DFT results

Crystal, Space group, Method, Result
YCo4Sn2GeSb9, "P1, #1", r2SCAN+rVV10, calculated min. direct gap 0.48 eV
Tl4AgGaTe4, "P-42m, #111", HSE06 hybrid DFT, calculated min. direct gap 1.43 eV; calculated electronic band gap E_g with SOC included 0.55 eV